Simulation summary

- Au3In4 [Cmmm]: PET-OMAD-S (machine-learned potential) (remark: doubtful: it relaxed to a cell whose proportions differ from the given one's by over 8%; without LO-TO splitting) highest Γ-point phonon frequency 156 cm-1